Calculated properties

An O atom (bonded to 1 In, 1 Ga and 2 Zn; 2.39 Å from the defect) at interstitial H (charge -1; as H on metal; nearest metals Ga at 1.6 Å, Ga at 2.2 Å, In at 2.2 Å, Ga at 2.8 Å and Zn at 3.0 Å) in amorphous InGaZnO4 (cooled at 270 K/ps) was studied in LAK on r2SCAN geometries (remark: such values missed their lab check; a learned potential made the glass; usually not the lowest form at this charge), where its NQCC C_Q for ¹⁷O equals -2.16 MHz.